Computed values

clean Ir(111) surface, C atom (bonded to 3 H and C) of intact adsorbed Pt(MeCp)Me3, coverage 0.98 per nm² by r2SCAN+rVV10 -> minimum bond distance r_min(C–H) 1.09 Å, longest C–H bond length 1.10 Å, r(C-C) 1.49 Å, height above the topmost non-hydrogen atom of the adsorbate-free surface 3.4 Å
bare GaAs(110), band of the Hf-Cl stretch of Cl bonded to Hf (the lower in wavenumber of 2 such; 2 modes per cell) at the reacting site after the step HfCl4 → HfCl3* + Cl*, 1.4 nm² cell by GGA-PBEsol (remark: the product may have lower forms) -> intensity-weighted average harmonic wavenumber 360 cm^-1
AlN(0001) surface terminated by NH2 on three quarters of the top Al and by NH3 on the remaining quarter, bis(acetylacetonato)dioxomolybdenum adsorbed, 1.00 nm² cell, gas at 10 Pa by transition-state theory on ωB97M-V//r2SCAN+rVV10 (remark: not checked against measurements; crowded by its periodic images; the polar slab has an unscreened field) -> common logarithm of the fraction of sites occupied by the intact molecule at equilibrium at 250 °C, disregarding reactions -5.2
Cu1 In1 Pt2 (#123) by TASK (remark: not checked against measurements) -> ballistic-limit conductance per cross-sectional area, current crossing the (001) plane 0.587 ×10¹⁵ S/m², ballistic-limit conductance per cross-sectional area, current crossing the (100) plane 0.448 ×10¹⁵ S/m², ballistic-limit conductance per cross-sectional area, current crossing the (110) plane 0.458 ×10¹⁵ S/m², ballistic-limit conductance per cross-sectional area, current crossing the (101) plane 0.546 ×10¹⁵ S/m², ballistic-limit conductance per cross-sectional area, current crossing the (111) plane 0.524 ×10¹⁵ S/m², mean ballistic G/A, averaged over all planes 0.509 ×10¹⁵ S/m²